Calculated properties

Compound  Symmetry  Theory  Electron-phonon coupling λ in r2SCAN
holmium beryllium silicide (HoBeSi)  #187  linear response in r2SCAN  0.32